First-principles data

According to r²SCAN, the Ga2PtNiLa(001) surface (#129) (terminated by La over Pt) has an E_vac − EF of 2.09 eV.
According to r²SCAN, the CuCoMg4La2(001) surface (#38) (terminated by La over La and 2 Mg) has an E_vac − EF of 2.72 eV.
According to r²SCAN, the (0001) face of scandium monosulfide (ScS) (#194) (terminated by a half-occupied layer of S over Sc) has an E_vac − EF of 4.72 eV.
According to r²SCAN, the InAuLa(11-21) surface (#189) (terminated by a half-occupied layer of AuIn over La) has an E_vac − EF of 3.49 eV.
At the r²SCAN level, the CoZrP(100) surface (#62) (terminated by Zr over Co) shows an E_vac − EF of 3.09 eV.
According to r²SCAN, the V6BaO11(10-11) surface (#194) (terminated by a half-occupied layer of O over V, BaO2 and 3 V) has an E_vac − EF of 3.08 eV.
According to r²SCAN, the (0001) surface of Nb2Be17 (R-3m) (ending in Be over 3 Be) has an E_vac − EF of 5.00 eV.
At the r²SCAN level, the orthorhombic Ni3Sb(010) surface (terminated by NiSb over 2 Ni) shows an E_vac − EF of 4.49 eV.
At the r²SCAN level, the InPd2Th2(100) surface (#127) (terminated by In over Pd) shows an E_vac − EF of 4.12 eV.
According to r²SCAN, the (310) surface of TiW3N4 (Pm-3m) (ending in W2N2 over TiWN2) has an E_vac − EF of 4.30 eV.
According to r²SCAN, the D03 Mg3La(100) surface (terminated by LaMg over 2 Mg) has an E_vac − EF of 3.10 eV.
According to r²SCAN, the BiPdHo(110) surface (#216) (terminated by BiPdHo over BiPdHo) has an E_vac − EF of 3.60 eV.
According to r²SCAN, the (100) surface of Ba3CaZn2 (P4mm) (ending in half a plane of Ba2Zn over BaCaZn) has an E_vac − EF of 2.78 eV.
According to r²SCAN, the antiperovskite SnSc3C(111) surface (terminated by Sc3Sn over C) has an E_vac − EF of 3.85 eV.
At the r²SCAN level, the GaZnScY(100) surface (#216) (terminated by ZnGa over YSc) shows an E_vac − EF of 4.37 eV.
According to r²SCAN, the 2-manganese tetraphosphide(10-1) surface (terminated by P over P and Mn) has an E_vac − EF of 5.29 eV.